Computed values

The reaction SiH3CH3(g) → SiH2CH3* + H* (dissociative adsorption) at the two atoms of one dimer (bare Si and bare Si) on otherwise H-terminated Si(001)-(2×1) (2.36 nm² cell) was studied in transition-state theory on HSE06-D3(BJ)//r2SCAN+rVV10 (remark: r2SCAN+rVV10 missed its lab check on barriers), where its log10 of the rate constant of crossing the barrier in s⁻¹ (from the adsorbed state, 800 °C) equals 10.9 and its log10 of the rate constant of crossing the barrier in s⁻¹ (from the adsorbed state, 1000 °C) equals 11.0.
Within transition-state theory on r2SCAN+rVV10, the reaction O-SiMe3* + SiCl4 → O-SiCl3* + SiMe3Cl (inhibitor's displacement; following O-H* + SiMe3(NMe2) → O-SiMe3* + HNMe2; the grafted Si is bonded to one O of the surface) on α-cristobalite SiO2(101) with 4.9 single Si-OH groups per nm² (1.63 nm² cell) (remark: not checked against measurements) is found to have a log10 of the rate constant of crossing the barrier in s⁻¹ (from the adsorbed state, 300 °C) of -14.5 and a log10 of the rate constant of crossing the barrier in s⁻¹ (from the adsorbed state, 400 °C) of -10.8.